First-principles data

initially bare ZrN(100) with 2.4 × 10¹⁴ N cm⁻² replaced by O (in-plane supercell area: 0.84 nm2) was studied in r2SCAN+rVV10, where its work function (WF) equals 2.46 eV and its ΔWF vs. unmodified surface equals 0.17 eV.

Within RPBE on rescaled r2SCAN geometries, a free-standing wire, 1.05 nm across and running along [100], of tetragonal Al₃Hf (I4/mmm) (D0_22, 20-atom repeat unit (Al₁₅Hf₅)) (remark: this method missed its lab check on elements' work functions; partly reconstructed from the ideal cut) is found to have a WF of 3.93 eV.

Within PBEsol on rescaled r2SCAN geometries, a free-standing 2.99 nm thick (0001) film of Ru (P63/mmc) (14 atomic layers, with 7.9 F atoms/nm² adsorbed in an ordered layer on the top face) (remark: this method missed its lab check on elements' work functions) is found to have an electron work function W, mean of the top and bottom sides of 5.70 eV.

A free-standing 0.57 nm diameter [111] nanowire of OsAl (Pm-3m) (10 atoms per repeat, as Al5Os5) was studied in RPBE on rescaled r2SCAN geometries (remark: this method missed its lab check on elements' work functions; partly reconstructed from the ideal cut), where its WF equals 4.44 eV.

acetylacetonate adsorbed on Pt(111) (1.69 nm² cell, acac: acetylacetonate) was studied in rev-vdW-DF2, where its electron work function at a surface coverage of 4.1 nm⁻² equals 4.93 eV, its layer-averaged Bader charge of the adsorbates at a surface density of 4.1 nm⁻² equals -0.30 e, its electron work function at a surface coverage of 5.3 nm⁻² equals 5.34 eV and its layer-averaged Bader charge of the adsorbates at a surface density of 5.3 nm⁻² equals -0.28 e.

A free-standing 0.74 nm diameter [001] nanowire of Cu3Al (Pmmn) (with the a axis shorter than b, 16 atoms per repeat, as Al4Cu12) was studied in r²SCAN (remark: this method missed its lab check on elements' work functions), where its WF equals 4.51 eV.

layer of F adatoms on the (100) surface of Rh (periodic surface cell of 1.16 square nanometres) was studied in rev-vdW-DF2, where its electron work function at a surface coverage of 17.2 nm⁻² equals 8.21 eV, its layer-averaged Bader charge of the adsorbates at a surface density of 17.2 nm⁻² equals -0.47 e, its electron work function at a surface coverage of 18.1 nm⁻² equals 8.23 eV and its layer-averaged Bader charge of the adsorbates at a surface density of 18.1 nm⁻² equals -0.46 e.

Within PBEsol on rescaled r2SCAN geometries, a free-standing wire, 1.04 nm across and running along [100], of orthorhombic TiSi₂ (Cmcm) (21 atoms per unit cell, composition Ti₇Si₁₄) (remark: this method missed its lab check on elements' work functions) is found to have a WF of 4.53 eV.

A free-standing wire, 1.27 nm across and running along [110], of cubic TaC (Fm3̄m) (36 atoms per unit cell, composition Ta₁₈C₁₈) was studied in RPBE on rescaled r2SCAN geometries (remark: this method missed its lab check on elements' work functions), where its WF equals 4.46 eV.

A freestanding 0.61-nm-thick (110)-oriented thin film of cubic Mo₃Al (Pm3̄n) (7 atomic layers thick, Mo surface and Al subsurface layers on each side, 0.87 Å apart before relaxation) was studied in PBEsol on rescaled r2SCAN geometries (remark: this method missed its lab check on elements' work functions), where its WF equals 3.87 eV.

A free-standing 3.01 nm thick (0001) film of Ti (P63/mmc) (13 atomic layers) was studied in PBEsol on rescaled r2SCAN geometries (remark: this method missed its lab check on elements' work functions), where its WF equals 4.52 eV.

OH/RuAl(110), Al/Ru-terminated surface (periodic surface cell of 1.01 square nanometres) was studied in rev-vdW-DF2, where its electron work function at a surface coverage of 7.9 nm⁻² equals 2.50 eV, its layer-averaged Bader charge of the adsorbates at a surface density of 7.9 nm⁻² equals -0.88 e, its electron work function at a surface coverage of 9.9 nm⁻² equals 3.08 eV and its layer-averaged Bader charge of the adsorbates at a surface density of 9.9 nm⁻² equals -0.79 e.

Within r2SCAN+rVV10, initially bare Nb(110), after adsorbing 9.8 N per nm² (0.92 nm² cell) (remark: a rebuilt layer, which a real surface needn't reach; this method missed its lab check on level shifts) is found to have a work function (WF) of 3.82 eV and a ΔWF vs. unmodified surface of -0.87 eV.

Within RPBE on rescaled r2SCAN geometries, a freestanding 1.83-nm-thick (001)-oriented thin film of orthorhombic ZrSi₂ (Cmcm) (10-atomic-layer-thick film) (remark: this method missed its lab check on elements' work functions) is found to have a WF of 4.20 eV.

Within rev-vdW-DF2, Cp-covered Al-terminated NiAl(100) (periodic surface cell of 1.49 square nanometres) is found to have an electron work function at a surface coverage of 4.7 nm⁻² of 3.83 eV and a layer-averaged Bader charge of the adsorbates at a surface density of 4.7 nm⁻² of -1.12 e.

A free-standing 0.56 nm diameter [110] nanowire of PtAl2 (Fm-3m) (6 atoms per repeat, as Al4Pt2) was studied in PBEsol on rescaled r2SCAN geometries (remark: this method missed its lab check on elements' work functions; partly reconstructed from the ideal cut), where its WF equals 4.26 eV.

A freestanding 1.28-nm-thick (100)-oriented thin film of orthorhombic NiSi (Pnma) (20 atomic layers, Si termination top and bottom, bulk-truncated d12(Si–Ni) = 0.87 Å, ordered N adatoms (5.4 nm⁻²) on the top face only) was studied in PBEsol on rescaled r2SCAN geometries (remark: this method missed its lab check on elements' work functions; partly reconstructed from the ideal cut), where its electron work function W, mean of the top and bottom sides equals 5.06 eV.

F-adsorbed Au(100) (θ = 11.9 F/nm², initially adsorbate-free surface) (in-plane supercell area: 1.34 nm2) was studied in rev-vdW-DF2//r2SCAN+rVV10 (remark: a rebuilt layer, which a real surface needn't reach; r2SCAN+rVV10 missed its lab check on level shifts), where its work function (WF) equals 6.87 eV and its ΔWF vs. unmodified surface equals 1.56 eV.

Within RPBE//r2SCAN+rVV10, Cl-adsorbed Pd(111) (θ = 11.4 Cl/nm², initially adsorbate-free surface) (in-plane supercell area: 0.79 nm2) (remark: a rebuilt layer, which a real surface needn't reach; its electronic state is in doubt; r2SCAN+rVV10 missed its lab check on level shifts; r2SCAN+rVV10's magnetism here may be an artefact) is found to have a work function (WF) of 5.71 eV and a ΔWF vs. unmodified surface of 0.68 eV.

A freestanding 2.25-nm-thick (100)-oriented thin film of cubic HfN (Fm3̄m) (10-atomic-layer-thick film) was studied in r²SCAN (remark: this method missed its lab check on elements' work functions), where its WF equals 2.11 eV.